{"formula": "CsCaHClF", "sg": "#47", "xc": "HISS", "bulk elastic modulus [GPa]": 31}